Calculated properties

ωB97M-V//ωB97X-D3(BJ) predicts that the gas-phase dissociative ionization e⁻ + Hacnac → CH3NHC(CH2)CHC(O)CH3 + H⁺ + 2 e⁻ (parent molecule: 4-methylamino-3-penten-2-one) has a thermochemical threshold energy at 0 K of 17.33 eV.
r²SCAN-D4//ωB97X-D3(BJ) gives the process YH3(g) + e⁻ → YH2(g) + H⁺(g) + 2e⁻ (remark: not checked against measurements) a thermochemical threshold energy at 0 K of 16.54 eV.
ωB97M-V//ωB97X-D3(BJ) predicts that the gas-phase dissociative electron attachment e⁻ + Ir(Me-amd)(CO) → Ir(CO)⁻ + Me-amd (Me-amd: N,N'-dimethylacetamidinato) (remark: not checked against measurements) has a thermochemical threshold energy at 0 K of 2.55 eV.
ωB97M-V//ωB97X-D3(BJ) gives the gas-phase dissociative ionization e⁻ + AcOH → CH2C(O)OH + H⁺ + 2 e⁻ (parent molecule: acetic acid) a thermochemical threshold energy at 0 K of 17.64 eV.
r²SCAN-D4//ωB97X-D3(BJ) gives the gas-phase dissociative electron attachment e⁻ + Mo(iPrCp) → Mo + iPrCp⁻ (remark: not checked against measurements) a thermochemical threshold energy at 0 K of 0.41 eV.
ωB97M-V//ωB97X-D3(BJ) gives the gas-phase dissociative electron attachment e⁻ + SnCl(NMe2) → Sn(NMe2)⁻ + Cl (remark: not checked against measurements) a thermochemical threshold energy at 0 K of 3.51 eV.
r²SCAN-D4//ωB97X-D3(BJ) gives the gas-phase ion-pair formation e⁻ + HfCp(OMe)2 → HfCp(OMe)⁺ + OCH3⁻ + e⁻ (remark: not checked against measurements) a thermochemical threshold energy at 0 K of 9.42 eV.
CCSD(T)//ωB97X-D3(BJ) gives the gas-phase dissociative ionization e⁻ + SiH2(OEt) → SiH2 + OEt⁺ (rearranged) + 2 e⁻ (remark: not checked against measurements) a thermochemical threshold energy at 0 K of 10.04 eV.